Calculated properties

Q: What does r2SCAN give for La<sub>4</sub>NiAu (space group P2<sub>1</sub>/m) (remark: metallic, and in good metals electrons carry most of the heat)?
A: The ratio of bulk modulus to shear modulus is 2.32, the longitudinal wave velocity is 2.77 km s⁻¹, the shear-wave speed c<sub>s</sub> is 1.45 km s⁻¹, the mean sound speed is 1.62 km s⁻¹, the θ<sub>D</sub> is 155 K and the κ<sub>L</sub>,min is 0.33 W/mK.

Task: estimate the r2SCAN result for WMnFeAl (space group F-43m).
Answer: ratio of bulk modulus to shear modulus 1.61, longitudinal wave velocity 6.69 km s⁻¹, shear-wave speed c<sub>s</sub> 3.89 km s⁻¹, mean sound speed 4.32 km s⁻¹, θ<sub>D</sub> 557 K and κ<sub>L</sub>,min 1.5 W/mK

Q: What does r2SCAN give for Nb2NiSi2 (space group C2/m) (remark: metallic, and in good metals electrons carry most of the heat)?
A: The ratio of bulk modulus to shear modulus is 1.86, the longitudinal wave velocity is 7.21 km s⁻¹, the shear-wave speed c<sub>s</sub> is 4.04 km s⁻¹, the mean sound speed is 4.49 km s⁻¹, the θ<sub>D</sub> is 553 K and the κ<sub>L</sub>,min is 1.5 W/mK.

Task: estimate the r²SCAN+rVV10 result for KYTe<sub>2</sub> (space group R-3m).
Answer: ratio of bulk modulus to shear modulus 1.58, longitudinal wave velocity 3.61 km s⁻¹, shear-wave speed c<sub>s</sub> 2.12 km s⁻¹, mean sound speed 2.35 km s⁻¹, θ<sub>D</sub> 214 K and κ<sub>L</sub>,min 0.41 W/mK

Task: estimate the r²SCAN+rVV10 result for SrGeSe2 (space group C2/c).
Answer: ratio of bulk modulus to shear modulus 1.98, longitudinal wave velocity 3.57 km s⁻¹, shear-wave speed c<sub>s</sub> 1.96 km s⁻¹, mean sound speed 2.19 km s⁻¹, θ<sub>D</sub> 214 K and κ<sub>L</sub>,min 0.45 W/mK

Task: estimate the r2SCAN result for Mn<sub>6</sub>NiPt (space group P4/mmm) (remark: metallic, and in good metals electrons carry most of the heat).
Answer: ratio of bulk modulus to shear modulus 1.64, longitudinal wave velocity 4.95 km s⁻¹, shear-wave speed c<sub>s</sub> 2.87 km s⁻¹, mean sound speed 3.19 km s⁻¹, θ<sub>D</sub> 396 K and κ<sub>L</sub>,min 1.0 W/mK

Q: What does r2SCAN give for Sr2LaTa3O11 (space group Immm)?
A: The ratio of bulk modulus to shear modulus is 1.84, the longitudinal wave velocity is 5.74 km s⁻¹, the shear-wave speed c<sub>s</sub> is 3.22 km s⁻¹, the mean sound speed is 3.58 km s⁻¹, the θ<sub>D</sub> is 439 K and the κ<sub>L</sub>,min is 1.1 W/mK.

Task: estimate the r2SCAN result for Pt<sub>5</sub>ZnBi (space group P4/mmm) (remark: metallic, and in good metals electrons carry most of the heat).
Answer: ratio of bulk modulus to shear modulus 3.06, longitudinal wave velocity 3.88 km s⁻¹, shear-wave speed c<sub>s</sub> 1.85 km s⁻¹, mean sound speed 2.08 km s⁻¹, θ<sub>D</sub> 239 K and κ<sub>L</sub>,min 0.63 W/mK